| Formula | Space group | Method | Remark | Result |
|---|---|---|---|---|
| rhombohedral TaNbV2C3 | R3m | r2SCAN meta-GGA | - | volume per atom 11 Å³/atom |
| In4Se3S | R3m | PET-MAD-S 1.6+D3(BJ) (machine-learned potential) | without LO-TO splitting | highest Γ-point phonon frequency 276 1/cm |